Computed values

optB86b-vdW run on rhombohedral Hf2NbN2 in R-3m finished: volume = 13.4 A^3/atom
AM05 run on tetragonal Zn4S3Se in P-4m2, at 16 gigapascals finished: volume = 17.2 A^3/atom